Calculated properties

compound	symmetry	system	functional	atomic volume [Å³/atom]
Na2GeCl4	Cmmm	-	GGA-PBEsol	25.1
In4P2AsSb	P3m1	-2% biaxial strain in the (0001) plane	r²SCAN	27.9
Ce2NBi	P4/nmm	-	MACE-MPA-0 (machine-learned potential)	25.1
YScN2	Pmmn	+1.5% biaxial strain in the (001) plane	GGA-PBEsol	13.0